Formula	System	Theory	Remark	Result
reaction Si3H8* + Cl* → SiH3SiH2SiH2* + HCl* on Ni-terminated δ-Ni2Si(100) (axes b < a < c) precovered with 5.7 Cl per nm²	1.05 nm² of surface per periodic cell	harmonic transition-state theory on RPBE//rev-vdW-DF2	an adsorbed state may be short-lived; it may split as it lands; the barrier may be too high, as the path starts above the reactants' lowest state; the layer rearranges into a higher form than its reference, and a lower one may exist; close to its periodic image, so may depend on the cell's size	log10 of the site-normalized forward rate constant in s⁻¹ at unit coverages, 200 °C -12.3; log10 of the site-normalized forward rate constant in s⁻¹ at unit coverages, 300 °C -8.1; log10 of the site-normalized forward rate constant in s⁻¹ at unit coverages, 400 °C -5.1
amorphous In-Zn oxide (In:Zn = 1:2)	In atom (bonded to 6 O; 3.95 Å from the defect) at an O vacancy (charge +2; the missing O was bonded to 2 In and 2 Zn; nearest metals In at 2.2 Å, Zn at 2.2 Å, In at 2.3 Å, Zn at 2.8 Å and Zn at 3.4 Å)	DFT (r2SCAN)	not checked against measurements; a learned potential made the glass; without the cell's charged background, about 0.2 eV higher per unit of positive charge; with the core hole its sign may differ	initial-state In 1s core-level binding energy shift relative to the In average in the defect-free film -0.17 eV; initial-state ΔBE(In 1s) vs. the same atom without the defect 0.18 eV
a-SiO<sub>2</sub> with 2.1 OSiMe3/nm² and 2.1 OH/nm²	etch step (*O)3Si(OSi(CH3)3) + HF(g) + NH3(g) → (*O)2SiF(OSi(CH3)3) + *OH + NH3(g) (HF breaking the Si-O back bond, with NH3 as the proton's relay), reaction site: Si, initial bonds to O: 1.59, 1.61, 1.65 and 1.65 Å, bond broken: 1.61 Å, cell area: 1.45 nm²	HSE06-D3(BJ)//r2SCAN+rVV10 with a ωB97M-V cluster correction	r2SCAN+rVV10 missed its lab check on barriers; a better way to the gas may need less; one patch of a glass that a learned potential made; one site of one small amorphous model	overall activation energy (maximum energy rise from any state to any later state, desorption included) 1.21 eV
V_O in amorphous In-Ge-O (In:Ge = 5:1 at. ratio)	over 23 sampled electron-trap-capable sites, E<sub>C</sub> − E<sub>F</sub> = 0 eV	HISS	a learned potential made the glass; not checked against measurements	fraction of sites with stable charge state +2 70 %; fraction of sites with stable charge state 0 30 %
the aqueous cleavage of the Si-Si bond of SiH(OSiH3)(SiH3)-SiH3 (a cluster model of silicon's native oxide) by water (helped by H3PO4)	3 further explicit waters, etchant at 1 mol/L, associative path	ωB97M-V/SMD//B3LYP-D4	this method missed its lab check; in ωB97M-V/SMD it lies below a neighboring minimum, so is no barrier from that side	G<sub>rel</sub> of the 3rd TS (2 H transfers, T = 25 °C, separated reactants as reference) 89.2 kJ/mol
inward migration of F at the TaSi<sub>2</sub>(10-12) surface with Si termination	F_ads → F_sub for the weakest-bound of 5 adatoms per cell (4.9 atoms nm⁻²), minimum-energy sites, subsurface site taken within the first 2.15 Å, coadsorbates staying on the surface	BEEF-vdW + harmonic transition-state theory on rescaled rev-vdW-DF2 geometries and vibrations	not checked against measurements	log10 of the rate coefficient in 1/s at 200 °C -29.3; log10 of the rate coefficient in 1/s at 300 °C -22.1; log10 of the rate coefficient in 1/s at 400 °C -17.0
clean m-ZrO<sub>2</sub>(-111)	reacted TiI4 (split into I3Ti (on O and Zr) and I (on Zr)), areal coverage of 0.75 per square nanometer	r2SCAN on r2SCAN+rVV10 geometries	other products may be lower	adsorption-induced vacuum level shift ΔE<sub>vac</sub> (relative to the surface without adsorbate) 0.87 eV
baddeleyite-type hafnium(IV) oxide	Y<sub>Hf</sub>-C<sub>O</sub> complex, charge 0, spin 1/2, on the O site with 3 Hf at a mean 2.08 Å, about C1 symmetry, nucleus: Hf with 7 O at 2.04 to 2.24 Å, 3.15 Å from the atom with the most spin	r2SCAN on HSE06 geometries	the isotropic part lacks core polarization	¹⁷⁷Hf Fermi contact hyperfine interaction 24.3 MHz; ¹⁷⁷Hf anisotropic hyperfine parameter b (A∥ = a + 2b) 1.56 MHz